Simulation summary

antiparallel bilayer of GaS on H-MoTe2 in AbA CbbC stacking, sites lettered from the bottom, anions in capitals, strained to a common lattice; LDA (remark: not checked against measurements); energy relative to AbA BaaB stacking 20.77 meV per unit cell; d_int (distance between the layers' facing atomic planes) 3.266 Å; potential step (top vacuum minus bottom vacuum) 8.7 mV; interlayer shear mode frequency in the rigid-layer approximation 13.1 cm⁻¹; ω_LBM (rigid layers) 23.9 cm⁻¹
antiparallel bilayer of GaSe-type AlS on H-MoTe2 midway between AbA BaaB and AbA CbbC stacking, sites lettered from the bottom, anions in capitals, strained to a common lattice; rev-vdW-DF2 (remark: not checked against measurements; sensitive to the choice of valence shells); energy relative to AbA BaaB stacking 19.55 meV per unit cell; d_int (distance between the layers' facing atomic planes) 3.474 Å